{"compound": "α-cristobalite SiO2(101) with 4.9 single silanols per nm²", "system": "band of the O-H stretch of hydrogen-bonded OH bonded to Hf and Si (one mode per cell) at the reacting site before the step O-HfBr3* + H2S → O-HfBr2(SH)* + HBr (earlier: HfBr4 binds at O-H and loses Br as HBr), 1.6 nm² cell", "method": "r2SCAN+rVV10", "d_avg of the bonds involved in the stretching mode [Å]": 0.979, "bond-projected interatomic force constant in Cartesian coordinates [eV/Å²]": 42.4, "H···O H-bond distance [Å]": 2.11}
{"compound": "monoclinic Ga2O3", "system": "Ca-Ga pair (Ca_Ga–Ga_i), charge +1, spin 1/2, on the Ga site with 6 O at a mean 2.00 Å, about C1 symmetry, nucleus: Ga with 4 O at 1.86 to 1.93 Å and 1 Ga at 2.47 Å, part of the defect, 2.47 Å from the atom with the most spin", "method": "DD-PBE0 on HSE06 geometries", "remark": "this charge is never the stable one; the isotropic part lacks core polarization", "gallium-69 contact hyperfine constant [MHz]": 1040, "Ga-69 dipolar hyperfine constant A_dip (A∥ = A_iso + 2A_dip) [MHz]": 50.9}
{"compound": "monoclinic HfO2", "space_group": "P21/c", "system": "W on Hf's site next to interstitial H, charge 0, spin 1/2, about C1 symmetry, nucleus: H with 1 W at 1.64 Å, part of the defect, 1.64 Å from the atom with the most spin", "method": "r2SCAN on HSE06 geometries", "¹H isotropic hyperfine coupling constant [MHz]": -55.7, "T(¹H) (A∥ = A_iso + 2T) [MHz]": 10.3, "spin density integrated over the atom's Voronoi cell [electrons]": -0.003}
{"compound": "Ti2CN", "space_group": "I41/amd", "system": "Os migration by the vacancy mechanism, an ordered alloy, on Ti's site, paired with a vacancy of Ti", "method": "optB86b-vdW on r2SCAN geometries", "remark": "not checked against measurements; activation energies built on it missed their lab check", "activation energy for migration in the [100] direction [eV]": 4.25, "upper bound on the migration barrier for three-dimensional diffusion [eV]": 4.37, "highest saddle-point energy for solute jumps, relative to the most stable solute–vacancy pair [eV]": 3.80}
{"compound": "zincite (ZnO)", "system": "Pb substitutional on Zn (Pb_Zn), lowest-energy configuration for each charge state", "method": "DD-r2SCAN", "remark": "not checked against measurements", "lowest principal elastic dipole moment at charge 0 (positive sign: defect expands the lattice) [eV]": 12.9, "middle principal value of the elastic dipole tensor P_ij at q = 0 (positive = expands the crystal) [eV]": 12.9, "highest principal component of the elastic dipole tensor, P_max (charge state 0, positive for expansion of the host) [eV]": 13.9}
{"compound": "the reaction Ir(C2H4)2(acac)* → Ir(C2H4)2* + acac* on Ir(211) precovered with 4.4 Al per nm²", "system": "1.82 nm² cell, acac: acetylacetonate", "method": "harmonic transition-state theory on RPBE//rev-vdW-DF2", "remark": "an adsorbed state may be short-lived; the barrier may be far too high, as the path may not begin at the reactant's lowest pose; no saddle was found on the path; may be too fast, as any rise to the separated fragments isn't counted", "log10 k_f(200 °C) in s⁻¹": 13.0, "log10 k_f(300 °C) in s⁻¹": 13.1, "log10 k_f(400 °C) in s⁻¹": 13.1}
{"compound": "monoclinic ordered In0.125Al0.875N", "space_group": "Cm, #8", "system": "Pt substitutional on In (Pt_In), chemically ordered alloy", "method": "HSE06 hybrid DFT", "distance between Pt and its nearest neighbor N in the +2 charge state [Å]": 1.96, "off-centre displacement of the Pt atom at charge +2 [Å]": 0.14, "distance between Pt and its nearest neighbor N in the +1 charge state [Å]": 1.99, "off-centre displacement of the Pt atom at charge +1 [Å]": 0.06, "distance between Pt and its nearest neighbor N in the 0 charge state [Å]": 2.06, "off-centre displacement of the Pt atom at charge 0 [Å]": 0.06}
{"compound": "O vacancy with extra H near the In-terminated InAs(001)/Al2O3 interface", "system": "0.4 Å into the amorphous Al2O3 from interface 1, the upper cation-terminated (001) face of InAs against Al2O3", "method": "r2SCAN meta-GGA", "remark": "one site in one model; one charge is only metastable; includes a wider rearrangement of the stack; the same calculation in HSE06 missed its lab check", "(+1/0) charge transition level above the VBM of InAs [eV]": 1.28, "(+1/-1) charge transition level above the VBM of InAs [eV]": 1.05}